Simulation summary

hexagonal SnSiO4 (P6_3mc, no. 186), on the lattice of GeSiO4; PBEsol; mean nearest-neighbour (NN) spacing: 1.575 Å; ⟨d⟩ from the Sn site to its 4 NNs: 1.795 Å
TiScO3 (R3c), on the lattice of TiInO3; LDA; mean nearest-neighbour (NN) spacing: 2.027 Å; ⟨d⟩ from the Sc site to its 6 NNs: 2.157 Å
CuIr2S4 (Fd-3m), on the lattice of CuCo2S4; PBE; mean nearest-neighbour (NN) spacing: 2.203 Å; ⟨d⟩ from the Ir site to its 6 NNs: 2.309 Å
VCoS2Br2, isolated sheet; LDA; mean nearest-neighbour (NN) spacing: 2.304 Å; vertical distance between the top and bottom atoms: 5.643 Å; length of lattice vector a: 3.342 Å; cell parameter along the b axis: 4.437 Å; ⟨d⟩ from the V site to its 6 NNs: 2.391 Å
orthorhombic MnY2BaO5 (Immm, no. 71), +1.6% uniaxial strain along [100], other dimensions held; PBEsol; mean nearest-neighbour (NN) spacing: 2.213 Å; shortest Y–X distance (X in the first shell): 2.217 Å; largest Y–ligand distance in the first coordination shell: 2.437 Å
hexagonal MoWS4 (P-6m2, no. 187), +1.5% uniaxial strain along [0001], other dimensions held; r2SCAN+D3(BJ); mean nearest-neighbour (NN) spacing: 2.404 Å; shortest S–X distance (X in the first shell): 2.401 Å; largest S–ligand distance in the first coordination shell: 2.406 Å
wurtzite gallium phosphide, +1.8% shear strain between [0001] and [11-20]; PBEsol; mean nearest-neighbour (NN) spacing: 2.348 Å; shortest P–X distance (X in the first shell): 2.348 Å; largest P–ligand distance in the first coordination shell: 2.363 Å
MoC (P63/mmc), on the lattice of MoN; PBE; mean nearest-neighbour (NN) spacing: 2.179 Å; ⟨d⟩ from the C site to its 6 NNs: 2.180 Å
orthorhombic InNi2Sb (Pmn2_1, no. 31), -4.5% uniaxial strain along [001], other dimensions held; PBEsol; mean nearest-neighbour (NN) spacing: 2.538 Å; shortest Sb–X distance (X in the first shell): 2.507 Å; largest Sb–ligand distance in the first coordination shell: 2.626 Å
trigonal Cu2BrI (P3m1, no. 156), on the lattice of Cu2ClI; PBEsol; mean nearest-neighbour (NN) spacing: 2.405 Å; ⟨d⟩ from the Br site to its 4 NNs: 2.397 Å
orthorhombic NiPtGe2 (Pmc2_1, no. 26), +1% uniaxial strain along [100], other dimensions held; PBE; mean nearest-neighbour (NN) spacing: 2.431 Å; shortest Pt–X distance (X in the first shell): 2.473 Å; largest Pt–ligand distance in the first coordination shell: 2.939 Å
WMoTe4, isolated sheet, -1.5% biaxial strain in its plane; LDA; mean nearest-neighbour (NN) spacing: 2.688 Å; vertical distance between the top and bottom atoms: 3.650 Å; shortest W–X distance (X in the first shell): 2.691 Å; largest W–ligand distance in the first coordination shell: 2.693 Å
rhombohedral Ge3Si7 (R3m, no. 160), +1.6% biaxial strain in the (010) plane, other dimensions held; PBEsol; mean nearest-neighbour (NN) spacing: 2.400 Å; shortest Si–X distance (X in the first shell): 2.380 Å; largest Si–ligand distance in the first coordination shell: 2.444 Å
ZrHfN2Br2, isolated sheet, +6% uniaxial strain in its plane, at right angles to a shortest lattice vector; LDA; mean nearest-neighbour (NN) spacing: 2.339 Å; vertical distance between the top and bottom atoms: 6.363 Å; shortest Br–X distance (X in the first shell): 2.800 Å; largest Br–ligand distance in the first coordination shell: 3.212 Å; lateral strain ε_lat (in-plane): -2.155 %
trigonal Ti4HfSe10 (P-3m1, no. 164), +1.5% uniaxial strain along [1-100], other dimensions held; PBE+D3(BJ); mean nearest-neighbour (NN) spacing: 2.570 Å; shortest Se–X distance (X in the first shell): 2.553 Å; largest Se–ligand distance in the first coordination shell: 2.643 Å
trigonal Sn3S2Se (P-3m1, no. 164), +1.8% shear strain between [0001] and [1-100]; PBE; mean nearest-neighbour (NN) spacing: 2.920 Å; shortest S–X distance (X in the first shell): 2.906 Å; largest S–ligand distance in the first coordination shell: 2.947 Å
PtPdSi2 (Pmn21), +1.12% shear strain between [001] and [100]; PBEsol; mean nearest-neighbour (NN) spacing: 2.423 Å; shortest Pt–X distance (X in the first shell): 2.432 Å; largest Pt–ligand distance in the first coordination shell: 2.901 Å
tetragonal magnesium titanate (P4mm, no. 99), on the lattice of MgHfO3; LDA; mean nearest-neighbour (NN) spacing: 1.896 Å; ⟨d⟩ from the Ti site to its 5 NNs: 1.952 Å
monoclinic Ni2GeSi (P2_1/m, no. 11), +2.4% biaxial strain in the (001) plane, other dimensions held; PBEsol; mean nearest-neighbour (NN) spacing: 2.319 Å; shortest Si–X distance (X in the first shell): 2.290 Å; largest Si–ligand distance in the first coordination shell: 2.433 Å
B20 cobalt monosilicide, +2.4% biaxial strain in the (111) plane, other dimensions held; PBEsol; mean nearest-neighbour (NN) spacing: 2.324 Å; shortest Si–X distance (X in the first shell): 2.296 Å; largest Si–ligand distance in the first coordination shell: 2.786 Å
monoclinic Nb4AsP3 (C2, no. 5), -3% uniaxial strain along [010], other dimensions held; PBE; mean nearest-neighbour (NN) spacing: 2.523 Å; shortest Nb–X distance (X in the first shell): 2.503 Å; largest Nb–ligand distance in the first coordination shell: 2.570 Å
monoclinic MoW2Si6 (C2/m, no. 12), +1% biaxial strain in the (001) plane, other dimensions held; PBEsol; mean nearest-neighbour (NN) spacing: 2.599 Å; shortest W–X distance (X in the first shell): 2.609 Å; largest W–ligand distance in the first coordination shell: 2.638 Å
orthorhombic GaInSeTe (Fmmm, no. 69), +1.5% uniaxial strain along [010], other dimensions held; PBEsol; mean nearest-neighbour (NN) spacing: 2.700 Å; shortest Ga–X distance (X in the first shell): 2.448 Å; largest Ga–ligand distance in the first coordination shell: 2.648 Å
trigonal PtTiS2Se2 (P-3m1, no. 164), on the lattice of SnPtS2Se2; PBE+D3(BJ); mean nearest-neighbour (NN) spacing: 2.510 Å; ⟨d⟩ from the Ti site to its 6 NNs: 2.594 Å